| Compound | Space group | Method | Average volume per atom [Å^3/atom] |
|---|---|---|---|
| La5CuBi3 | P63/mcm | r2SCAN+rVV10 | 31.1 |